Calculated properties

Within r2SCAN on HSE06 geometries, the Si-Zr pair (Si<sub>Al</sub>–Zr<sub>Al</sub>) in sapphire (aluminium oxide) (charge -1, spin 1/2, about C1 symmetry, nucleus: O with 1 Si at 1.75 Å and 3 Al at 1.87 to 2.13 Å, 3.58 Å from the atom with the most spin) (remark: this charge is never the stable one) is found to have a ¹⁷O nuclear quadrupole coupling e²Qq/h of 2.75 MHz and an atomic spin population (Voronoi partitioning) of 0.010 electrons.